Computed values

With r²SCAN+rVV10, we obtain for a Ga dopant on a Si site in zircon (ZrSiO4) (substituted fraction x = 1/6) a total spin magnetic moment of the cell of 0.912 μ_B and a maximum spin magnetic moment on a single atom of 0.094 μ_B. With TASK, we obtain for a Ge dopant on an Al site in Ga3AlSe3S [P63mc] (substituted fraction x = 1/6) (remark: doubtful) a total spin magnetic moment of the cell of 0.125 μ_B and a maximum spin magnetic moment on a single atom of 0.022 μ_B. With HSE06, we obtain for a Na dopant on a Nb site in NbCo2 [Fd-3m] (substituted fraction x = 1/8) (remark: doubtful) a total spin magnetic moment of the cell of 31.56 μ_B. Calculations on a neutral Ir vacancy (site 2 of 4) in V2FeIr9 [P4/mmm] (48-atom cell) with GGA-PBEsol (remark: not the ground state; doubtful) yield a total spin magnetic moment of the cell of 13.46 μ_B. With HSEsol, we obtain for a Ti dopant on a Sc site in NiAs-type scandium monotelluride [P63/mmc] (substituted fraction x = 1/18) a total spin magnetic moment of the cell of 2.21 μ_B and a maximum spin magnetic moment on a single atom of 1.591 μ_B. With optB88-vdW, we obtain for a Se dopant on a Cu site in copper(I) tetracyanoborate [P-43m] (substituted fraction x = 1/4) a total spin magnetic moment of the cell of 1 μ_B and a maximum spin magnetic moment on a single atom of 0.463 μ_B. Calculations on a Sb dopant on a W site in monoclinic nickel tungsten oxide (substituted fraction x = 1/4) with r²SCAN+rVV10 (remark: not the ground state) yield a total spin magnetic moment of the cell of 7 μ_B and a maximum spin magnetic moment on a single atom of 1.656 μ_B. Calculations on a Br dopant on a Te site (next to 1 Bi and 5 Sb) in a sheet of BiSb3Se4Te2 (substituted fraction x = 1/4) with GGA-PBEsol (remark: doubtful) yield a total spin magnetic moment of the cell of 0.311 μ_B and a maximum spin magnetic moment on a single atom of 0.026 μ_B. Calculations on an Er dopant on a Mg site (4-fold site) in Mg3Nb6O11 [P-3m1] (substituted fraction x = 1/6) with GGA-PBEsol (remark: doubtful) yield a total spin magnetic moment of the cell of 2.438 μ_B and a maximum spin magnetic moment on a single atom of 2.532 μ_B. With PBEsol+U, we obtain for a neutral H interstitial in tetragonal SrTiO3 [I4/mcm] (40-atom cell) (remark: doubtful) a total spin magnetic moment of the cell of 0.002 μ_B and a maximum spin magnetic moment on a single atom of 0.001 μ_B. With MS2, we obtain for an Ag dopant on a Ge site in scheelite-type zirconium orthogermanate (substituted fraction x = 1/4) a total spin magnetic moment of the cell of 1 μ_B and a maximum spin magnetic moment on a single atom of 0.272 μ_B. Calculations on a neutral missing Zn atom (site 7 of 7) in Zn7Se5Te2 [R3m] (supercell of 42 atoms) with HSE06 (remark: doubtful) yield a total spin magnetic moment of the cell of 0.000 μ_B.